First-principles data

LaWN₃ (lanthanum tungsten nitride) in Pmc2₁
functional: r2SCAN
La 5d electron count per atom (filled states): 1.2
centroid of the occupied La 5d PDOS (E_VBM = 0): -3.37 eV
La 4f electron count per atom (filled states): 0.2
centroid of the occupied La 4f PDOS (E_VBM = 0): -2.04 eV
W 5d electron count per atom (filled states): 3.4
centroid of the occupied W 5d PDOS (E_VBM = 0): -4.53 eV

La3Ge4 in Immm
functional: r2SCAN
La 5d electron count per atom (filled states): 2.2
mean energy of the filled lanthanum 5d states measured from the Fermi level: -2.01 eV
La 4f electron count per atom (filled states): 0.1
mean energy of the filled lanthanum 4f states measured from the Fermi level: -1.56 eV
Ge 4s electron count per atom (filled states): 1.3
mean energy of the filled germanium 4s states measured from the Fermi level: -8.66 eV

Ir2CuB in Cmcm
functional: r2SCAN
Ir 5d electron count per atom (filled states): 7.9
mean energy of the filled iridium 5d states measured from the Fermi level: -3.62 eV
Cu 3d electron count per atom (filled states): 9.7
mean energy of the filled copper 3d states measured from the Fermi level: -2.81 eV
B 2p electron count per atom (filled states): 2.5
mean energy of the filled boron 2p states measured from the Fermi level: -5.55 eV

CoFe₂(AsO₄)₂(OH)₂·4H₂O in P2₁/c
functional: r²SCAN+U
As 4s electron count per atom (filled states): 0.5
centroid of the occupied As 4s PDOS (E_VBM = 0): -9.19 eV
As 4p electron count per atom (filled states): 1.2
centroid of the occupied As 4p PDOS (E_VBM = 0): -5.30 eV
O 2p electron count per atom (filled states): 5.1
centroid of the occupied O 2p PDOS (E_VBM = 0): -3.62 eV